Computed values

MgTl2SiSe4 [I-42m, tetragonal] / AM05 (remark: without LO-TO splitting) / maximum zone-center phonon frequency (no LO-TO splitting): 410 cm⁻¹
Cd2HgSe2Te [Cm, monoclinic] / PET-OMat-S (machine-learned potential) (remark: without LO-TO splitting) / maximum zone-center phonon frequency (no LO-TO splitting): 171 cm⁻¹
MnFe4Co [P3m1] / DFT-PBEsol (remark: without LO-TO splitting) / maximum zone-center phonon frequency (no LO-TO splitting): 330 cm⁻¹
Pd5Au [Cmmm, orthorhombic] / EAM (force field) (remark: without LO-TO splitting) / maximum zone-center phonon frequency (no LO-TO splitting): 198 cm⁻¹